Eu2MgSi2O7 [P-421m] / r2SCAN / band-gap shift per unit pressure -6.5 meV/GPa / calculated band gap volume deformation potential 0.62 eV / calculated hydrostatic deformation potential of the lowest direct gap (dE/d ln V) 0.63 eV / fractional change in magnetic moment per fractional change in volume 0.01 / bulk modulus −V(∂P/∂V) 95.6 GPa